DFT results

[r2SCAN] V3Ga2Sr3O12 in Ia-3d, No. 230: bulk elastic modulus = 136 GPa
[r2SCAN] MoCaS4 in C2/m, No. 12: formation enthalpy = -1.11 eV per atom
[r2SCAN] Ti3Y2Ca3O12 in Ia-3d, No. 230: volume = 13.6 Å^3/atom
[r2SCAN] GaSc2Te in P6_3/mmc, No. 194, (10-12)-oriented surface: surface formation energy = 1.04 J m⁻²
[r²SCAN+U] Li10CoAs4O16 in Pm, No. 6, neutral vacant O site: change in total cell magnetization due to one vacancy = 0.00 Bohr magnetons
[r²SCAN+rVV10] AlBa2LiSi2 in P-4m2, No. 115: magnetic moment per atom = 0.00 μB per atom
[r2SCAN] ThGdLa22O32Cl8 in P4mm, No. 99: largest atom-resolved magnetic moment = 6.87 Bohr magnetons, magnetic polarization J = 0.00 T, lowest energy among non-FM spin configurations, referenced to FM = -2 meV per magnetic atom
[r2SCAN] orthorhombic calcium metatantalate, (0 0 1)-oriented surface: surface formation energy = 1.13 J m⁻²